Computed values

1. BiAsS4 [P21]: HSE06 computed minimum direct band gap 2.56 eV, computed band gap with SOC 1.84 eV
2. Pd8B [Fm-3m]: r2SCAN atomic volume 14.3 Å^3/atom
3. (10-12)-oriented Hf2Co3Ga surface [P63/mmc]: RPBE H adsorption energy (RPBE) -0.68 eV, O adsorption energy (RPBE) -1.72 eV, RPBE adsorption energy difference E_ads(H) − E_ads(O) 1.04 eV
4. La6Sn6V5S22 [P-1]: r2SCAN+rVV10 bulk elastic modulus 59 GPa
5. ordered Hg0.8Cd0.2Te [I-4]: r2SCAN+rVV10 atomic volume 34.7 Å^3/atom
6. Cs4Ge11Si12 [Pm-3n]: r2SCAN+rVV10 ρ 4.56 g/cm³, signed distance to the hull of all other phases (positive above) 93 meV per atom, atomization energy per atom 3.92 eV/atom, DOS(EF) 0.40 per eV per atom
7. TlCrGeSeS3 [R-3]: HSE06 computed band gap 1.85 eV
8. (0 1 0)-oriented NbGaSi surface [Cmcm]: PET-MAD, on structures that it relaxed and DFT didn't (remark: on (010), next to Nb and Si) MLIP activation barrier Ea for H2 dissociation from the gas phase at MLIP-optimized geometries 0.51 eV, transition-state energy ETS for dissociative adsorption of H2 (ML force field for both relaxation and energies) 0.51 eV, dissociative adsorption energy of H2 with fragments on neighboring sites, relaxed and evaluated with a machine-learned potential 0.28 eV
9. SrAgAsO4 [Cmcm]: an optimally tuned hybrid (PBE-based, with a spin-orbit correction) computed energy difference ΔEg between the smallest direct and fundamental band gaps using the optimally tuned (OT) hybrid 0.97 eV
10. Mg2Zr3N5 [Immm]: PBEsol modulus of rigidity (G) 158 GPa, Young modulus 382 GPa
11. Y7Ga16Bi [P6/mmm], (10-12) surface: r2SCAN (remark: perhaps lowered by a distortion) surface energy 1.12 J/m2
12. NiTiF8 [Pmmn]: r2SCAN+rVV10 ρ 3.76 g/cm³, signed distance to the hull of all other phases (positive above) 1 meV per atom, atomization energy per atom 4.32 eV/atom